- Ir4Pt (#71): r2SCAN meta-GGA electrons per atom (filled shells, Ir 5d) 7.8, band centre from the Fermi level (filled shells, Ir 5d) -3.87 eV, electrons per atom (filled shells, Pt 5d) 8.8, band centre from the Fermi level (filled shells, Pt 5d) -4.30 eV
- ZrRuGa (#189): r2SCAN meta-GGA formation energy -0.6 eV/atom
- Y3AsTe2 (#12): r²SCAN+rVV10 colour CIELAB (L*) 52, colour CIELAB (a*) -4, colour CIELAB (b*) -6, colour CIELAB (C*) 7
- Li5OsO6 (C2/m): r2SCAN meta-GGA bulk over shear modulus 1.37, longitudinal sound speed 5.98 km/s, transverse sound speed 3.64 km/s, mean sound speed 4.02 km/s, Debye temperature 585 K, minimum lattice thermal conductivity 1.8 W/(m K)
- GdC2 (#139): r2SCAN meta-GGA magnetic moment 0.0 μB/atom
- NbMoBr6Cl4 (P1): r²SCAN+U+rVV10 shifted to the HSE06 gap refractive index at 589 nm (at 28° from a) 2.74, refractive index at 589 nm (at 25° from b) 2.84, refractive index at 589 nm (at 13° from c) 3.13
- Ba3SrPa2N6 (C2/m): r2SCAN meta-GGA nearest neighbours (Pa–N) 2.14 Å, nearest neighbours (Ba–N) 2.66 Å, nearest neighbours (Sr–N) 2.69 Å
- AgAu7Ga2Sn2 (#139): r2SCAN meta-GGA interband ε2 (0.5 eV) 115, interband ε2 (0.75 eV) 71, interband ε2 (1 eV) 66, interband ε2 (1.25 eV) 45, interband ε2 (1.5 eV) 30, interband ε2 (2 eV) 16
- CeNiGe2 (#63): r2SCAN meta-GGA mean Bader charge (Ce) 1.50 e, mean Bader charge (Ni) -0.48 e, mean Bader charge (Ge) -0.51 e
- Ca4PdAgAu2 (R-3m): r2SCAN meta-GGA electrons per atom (filled shells, Pd 4d) 9.7, band centre from the Fermi level (filled shells, Pd 4d) -2.75 eV, electrons per atom (filled shells, Ag 4d) 9.9, band centre from the Fermi level (filled shells, Ag 4d) -5.20 eV, electrons per atom (filled shells, Au 5d) 9.8, band centre from the Fermi level (filled shells, Au 5d) -4.80 eV
- LiPt2 (#227): r2SCAN meta-GGA shear modulus 74.9 GPa, Young's modulus 193 GPa, Poisson ratio 0.29, density 13.1 g/cm³, hydrostatic bulk modulus 150 GPa, universal anisotropy index 0.62
- Cs2CrI2Cl2 (#64): r²SCAN+U+rVV10 shifted to the HSE06 gap refractive index at long wavelengths 1.81, electronic permittivity 3.27, refractive index at 589 nm 1.86, birefringence at long wavelengths 0.045, birefringence at 589 nm 0.036, Abbe number 17
- Li3VO4·8H2O (P1): r²SCAN+rVV10 distance to the next valence band 0.01 eV
- K2ScHCl6 (#12): r²SCAN+rVV10 shifted to the HSE06 gap refractive index at 589 nm (nearly perpendicular to the ab plane) 1.68, refractive index at 589 nm (along b) 1.71, refractive index at 589 nm (at 4° from a) 1.82
- VMoSb4 (#8): r2SCAN meta-GGA elastic constant (C46) 5.1 GPa
- CaIn4Ga2 (#65): r2SCAN meta-GGA nearest neighbours (Ga–Ga) 2.44 Å, nearest neighbours (In–Ga) 2.86 Å, nearest neighbours (Ca–Ga) 3.45 Å
- Cs3Cu2CdCl9 (#164): HSE06 hybrid DFT sizes of the largest moments within atomic spheres (Cu) 0.69 μB
- K6PtAs2 (#166): r²SCAN+rVV10 field gradient Vzz (As) 3.93 ×10²¹ V/m², field gradient's asymmetry (As) 0.00, quadrupole coupling size (As) 29.5 MHz, highest NQR line (As) 14.8 MHz
- MgRh2Al (P4/mmm): r2SCAN meta-GGA nearest neighbours (Mg–Rh) 2.62 Å, nearest neighbours (Rh–Al) 2.62 Å
- Rb6Cl5F (#12): r²SCAN+rVV10 shifted to the HSE06 gap onset of direct absorption at 1 per μm 6.34 eV, theoretical onset above band gap 0.02 eV, onset of direct absorption at 10 per μm 7.27 eV, direct absorption at 589 nm 0.00 per μm, efficiency of an ideal solar cell 0.5 μm thick by direct absorption 0.0 %
- TaIrGa (#189): r2SCAN meta-GGA states at Fermi level with spin-orbit coupling 0.35 per eV per atom
- Sr4OBr6 (#186): r²SCAN+rVV10 elastic constant (C11) 59.9 GPa, elastic constant (C12) 27.4 GPa, elastic constant (C13) 23.5 GPa, elastic constant (C33) 54.8 GPa, elastic constant (C44) 14.1 GPa
- Sr3PdAl3Si2 (#189): r2SCAN meta-GGA mean Bader basin volume (Sr) 18.3 Å³, mean Bader basin volume (Pd) 29.9 Å³, mean Bader basin volume (Al) 17.6 Å³, mean Bader basin volume (Si) 33.0 Å³
- Pd12Pt3Al (#123): r2SCAN meta-GGA sizes of spin moments (with spin-orbit coupling, Pd) 0.00 μB, sizes of spin moments (with spin-orbit coupling, Pt) 0.00 μB, net spin moment (with spin-orbit coupling) 0.00 μB per formula unit